Simulation summary

1. low quartz (SiO2), arsenic-for-oxygen substitution: HSE06 (remark: the carriers may be the host's own; a charge may not be stable; the host's gap may be too narrow; not checked against measurements) transition level above valence band (+4/+3) 0.52 eV, transition level below conduction band (+4/+3) 7.31 eV